Simulation summary

Formula  Space group  System  measured  Functional  Remark  Result
NaSnS₂  R-3m  -  -  r2SCAN+rVV10  -  shear modulus 28 GPa; Young's modulus 70 GPa
MgSnP2  I-42d  -  -  r2SCAN+rVV10  -  volume 24.8 Å³ per atom
Ca₂BiMnO₆  Cmc2₁  -  -  HSE06 hybrid DFT  -  calculated band gap 3.22 eV
KCu₄Se₃  P4/mmm  -  -  r2SCAN meta-GGA  -  formation energy -0.45 eV per atom
InSb (indium antimonide)  -  (331) slab  -  r2SCAN meta-GGA  -  surface energy 0.58 J/m²
Na₆CeO₅  Cmcm  -  -  r2SCAN meta-GGA  -  volume 14.2 Å³ per atom
Mg₂Si₅N₈  Cc  -  -  r2SCAN+rVV10  -  shear modulus 111 GPa; Young's modulus 273 GPa
Ba3FeSbO7  I4mm  (101) surface  -  r2SCAN+U  -  surface energy 0.97 J/m²
Mg₂HgZn₂Se₅  I-4m2  -  -  r2SCAN+rVV10  -  bulk modulus 57 GPa
RuIrO₄  Cmmm  -  -  r2SCAN meta-GGA  -  shear modulus 107.7 GPa; Young's modulus 287 GPa
YCo2GaC  Cmcm  -  -  r2SCAN meta-GGA  -  largest atomic moment 0.66 μB; magnetisation 0.00 T; size of the spin polarisation at Fermi level 0.00 %; lead of parallel spins over the best other order -8 meV per magnetic atom
Hf₄CN₃  R-3m  -  -  GGA-PBEsol  -  bulk modulus 273 GPa
CrB-type niobium monoboride  -  (010) slab  -  r2SCAN meta-GGA  -  surface energy 3.46 J/m²
Ta₄Fe₃  P6/mmm  -  -  r2SCAN meta-GGA  -  bulk modulus 199 GPa
Ba₂CaCu₂HgO₆ (Hg-1212)  P4/mmm  -  Ba2CaCu2HgO6 (Hg-1212, P4/mmm): bulk modulus 84 GPa (optimally doped)  r2SCAN meta-GGA  -  bulk modulus 88 GPa
chalcopyrite BeSnAs₂  -  -  -  HSE06 hybrid DFT  -  calculated least direct gap 1.54 eV; calculated band gap with spin-orbit coupling 1.21 eV
Co3Zn2Ge2  R-3m  (01-18) surface  -  r2SCAN meta-GGA  -  work function 4.48 eV
chalcopyrite magnesium silicon arsenide  I-42d  -  -  AFQMC on cohesion (against r2SCAN)  -  correction by AFQMC to the cohesive energy 0.01 eV per atom
Ga₂AlTe₃  C2/m  light: 638, lifetime: 1, gap: HSE06, bands: semilocal, shift: -0.16  -  a photovoltaic cell's simulation (drift-diffusion from r2SCAN+rVV10 and HSE06, with an input set by hand)  with an input set by hand  cell efficiency under the laser at 638 nm 37.91 %; open-circuit voltage under the laser at 638 nm 1.17 V; short-circuit current per watt under the laser at 638 nm 416 mA/W; fill factor under the laser at 638 nm 78 %
MgInGaO₄  R3m  -  -  r2SCAN meta-GGA  -  formation energy -2.25 eV per atom
Sr₃Ga₂O₆  Pa-3  spin polarisation off  -  r2SCAN meta-GGA  -  shear modulus 41.1 GPa; Young's modulus 107 GPa
Bi₂Mn₂O₇  C2/m  -  -  r2SCAN+U  -  largest atomic moment 4.09 μB; magnetisation 0.00 T; size of the spin polarisation at Fermi level 0.00 %; lead of parallel spins over the best other order -30 meV per magnetic atom
TiMo₃N₄  Pm-3m  -  -  PBEsol+DMFT at 600 K, paramagnetic  -  paramagnet's gap by DMFT 0.0 eV
Be₃N₂ (beryllium nitride)  P6₃/mmc  -  -  r2SCAN meta-GGA  -  bulk modulus 223 GPa
Mg3HfNi8  R3m  -  -  r2SCAN meta-GGA  -  shear modulus 74 GPa; Young's modulus 190 GPa
Mn₂Al₅  P6₃/mmc  -  -  r2SCAN meta-GGA  -  calculated band gap 0.00 eV
stibnite-type BiSbSe₃  -  -  -  r2SCAN+rVV10  -  net magnetic moment 0.00 μB per atom
PbZn₂F₆  P-31m  -  -  r2SCAN meta-GGA  -  shear modulus 24 GPa; Young's modulus 66 GPa
SbTeBr  Pnma  -  -  r2SCAN+rVV10  -  density 5.56 g/cm³; energy above competing phases 10 meV/atom; cohesive energy 2.64 eV/atom
Th₂Ni₃P₄  P-4m2  -  -  r2SCAN meta-GGA  -  volume 16.2 Å³ per atom
Cs₃OI  P6₃/mmc  -  -  r2SCAN+rVV10  -  density 4.62 g/cm³; energy above competing phases -63 meV/atom; cohesive energy 2.83 eV/atom
ZrNi₂Al₅  I4/mmm  (114) slab, spin polarisation off  -  r2SCAN meta-GGA  -  work function 4.49 eV